Calculated properties

cubic titanium orthosilicate (TiSiO4) (space group F-43m), started as I-4 | PBE+U | energy difference ΔE with respect to the F-43m phase 0.00 meV atom⁻¹
trigonal In2GaP2As (space group P3m1) | GGA-PBE | lattice parameter a 4.163 angstrom | c lattice constant 10.20 angstrom | crystal density 4.732 g/cm³ | average nearest-neighbor distance 2.497 angstrom
monoclinic Sn2Ge3Si3 (space group Cm) | PET-MAD-S 1.6 (machine-learned potential) | bulk modulus 63 GPa
Ti8C5 (space group R-3m), +3% biaxial strain in the (0001) plane | r²SCAN | near-Fermi-level density of states (DOS, window half-width ≈ 0.4 eV) 0.484 states/eV per atom | strain-induced change in total energy 27.64 meV atom⁻¹ | avg. in-plane stress (+ = tension) 11.53 GPa
hexagonal TaNbN2 (space group P-6m2) | MACE-MPA-0 (machine-learned potential) | ΔEf -1.1 eV per atom
monoclinic MgCdZn2Te4 (space group Cm) | MACE-MPA-0 (machine-learned potential) | minimum optical phonon frequency ω_min at the Γ point (imaginary modes negative) 33.66 cm⁻¹
2H-WSe2 (space group P63/mmc), +1.6% uniaxial strain along [1-100] | MACE-MPA-0+D3(BJ) (machine-learned potential) | strain-induced change in total energy 2.917 meV atom⁻¹ | tension-positive uniaxial stress 2.776 GPa
orthorhombic stannous bromide (SnBr2) (space group Pnma) | HSE06@PBE | computed energy band gap 3.1 eV [measured: band gap 3.4 eV]
Li2SrHfGe2 (space group P-62m) | PET-MAD-S 1.6+D3(BJ) (machine-learned potential) (remark: without LO-TO splitting) | top zone-centre optical mode 423 cm⁻¹
orthorhombic SrPbTi2O6 (space group Pmm2), +3% shear strain between [001] and [100] | GGA-PBEsol (remark: without LO-TO splitting) | top zone-centre optical mode 717 cm⁻¹
CoNiGeSi (space group Pm) | MACE-MPA-0 (machine-learned potential) | minimum optical phonon frequency ω_min at the Γ point (imaginary modes negative) 121.9 cm⁻¹
rhombohedral MgNi3O4 (space group R-3m) | PET-OMat-S (machine-learned potential) | Voigt–Reuss–Hill shear modulus 92.05 GPa | Hill Young's modulus EH 233.7 GPa | elastic stiffness c11 288.2 GPa | elastic stiffness c12 105.9 GPa | elastic stiffness c13 112.3 GPa | elastic stiffness c33 282.4 GPa
hexagonal SnMoS4 (space group P-6m2), -0.75% biaxial strain in the (0001) plane | PBE+D3(BJ) | strain-induced change in total energy 1.782 meV atom⁻¹ | avg. in-plane stress (+ = tension) -1.845 GPa
monoclinic cesium strontium bromide (CsSrBr3) (space group Cm) | rSCAN | conduction-band effective mass 0.36 m0
monoclinic Sn4Se3Te (space group Pm), on the lattice of Ge4Se3Te | LDA | near-Fermi-level density of states (DOS, window half-width ≈ 0.2 eV) 0.070 states/eV per atom
orthorhombic Hf2SnGeO8 (space group Immm), +1% biaxial strain in the (100) plane | GGA-PBEsol | average volume per atom 12 Å³/atom